DFT results

## Sc2SiSe (space group R-3m), (11-20) surface, 3.8 Å film
HSE12s results
remark: doubtful: this k-mesh is coarse for a metal
ionization energy: 4.61 eV

## Hf2PtSe4Te2, neutral Pt-on-Se antisite (site 3 of 4) in a sheet, 27-atom cell
DFT-r2SCAN results
ionization energy: 5.04 eV

## AsIn<sub>5</sub>Sb<sub>4</sub> (space group I-4), (100) surface plane, 20.3 Å film
r2SCAN+D4 results
ionization energy: 4.42 eV

## F<sub>6</sub>RbRu, film with its surfaces parallel to the (11-20) planes, about 8 Å thick
DFT-HSE06 results
ionization energy: 10.01 eV

## AlAs<sub>5</sub>B<sub>2</sub>Ga<sub>2</sub> (space group Cm), (010) surface plane, 3.7 Å film
DFT-r2SCAN results
ionization energy: 5.66 eV

## Cd3Zn2SeTe4 (space group Imm2), (010) surface, 8.8 Å film
DFT-PBEsol results
ionization energy: 5.20 eV

## Al<sub>5</sub>AsPSb<sub>3</sub> (space group R3m), (11-20) surface plane, 8.4 Å film
HSE12 results
ionization energy: 5.62 eV

## AgF<sub>6</sub>K (space group R-3m), (11-20) surface plane, 3.8 Å film
HSEsol results
ionization energy: 11.24 eV